formula, case, method, result
"initially bare TiN(100), then modified (N replaced by 2 O: 5.6 per nm²)", "recoil ejection of O from the surface, kick along the outward normal to the O atom, which has 2 O-Ti bonds to the surface and lies 0.02 Å below the highest atom, 0.71 nm² cell at 0 K, one trajectory after a recoil of 11.93 eV", r2SCAN molecular dynamics, "local moment μ_O (within atomic spheres, t = 43.87 fs) 1.16 μB; local moment μ_O (within atomic spheres, t = 53.8 fs) 1.20 μB; local moment μ_O (within atomic spheres, t = 64.36 fs) 1.20 μB"
rearranged form of bare monoclinic HfO2(001), "recoil ejection of O from the surface, kick 25° from the outward normal at a random open azimuth to the O atom, which has 2 O-Hf bonds to the surface and is outermost, 1.06 nm² cell at 0 K, one trajectory after a recoil of 10.83 eV", r2SCAN molecular dynamics, "local moment μ_O (within atomic spheres, t = 5.72 fs) 0.00 μB; local moment μ_O (within atomic spheres, t = 11.59 fs) 0.00 μB; local moment μ_O (within atomic spheres, t = 20.64 fs) 0.95 μB; local moment μ_O (within atomic spheres, t = 31.98 fs) 1.12 μB; local moment μ_O (within atomic spheres, t = 45.75 fs) 1.29 μB; local moment μ_O (within atomic spheres, t = 64.02 fs) 1.39 μB"
"bare α-quartz SiO2(0001), closed by siloxane bridges", "recoil ejection of O from the surface, kick 50° from the outward normal at a random open azimuth to the O atom, which has 2 O-Si bonds to the surface and is outermost, 1.44 nm² cell at 0 K, one trajectory after a recoil of 12.07 eV", r2SCAN molecular dynamics, "local moment μ_O (within atomic spheres, t = 6.94 fs) 0.00 μB; local moment μ_O (within atomic spheres, t = 17.83 fs) 0.10 μB; local moment μ_O (within atomic spheres, t = 35.72 fs) 1.35 μB; local moment μ_O (within atomic spheres, t = 53.55 fs) 1.50 μB; local moment μ_O (within atomic spheres, t = 71.55 fs) 1.57 μB"
bare α-Al2O3(0001), "recoil ejection of O from the surface, kick 25° from the outward normal at a random open azimuth to the O atom, which has 3 O-Al bonds to the surface and lies 0.14 Å below the highest atom, 1.37 nm² cell at 0 K, one trajectory after a recoil of 14.09 eV", r2SCAN molecular dynamics, "local moment μ_O (within atomic spheres, t = 44.97 fs) 1.15 μB; local moment μ_O (within atomic spheres, t = 55.71 fs) 1.22 μB; local moment μ_O (within atomic spheres, t = 69.5 fs) 1.28 μB; local moment μ_O (within atomic spheres, t = 86.57 fs) 1.29 μB"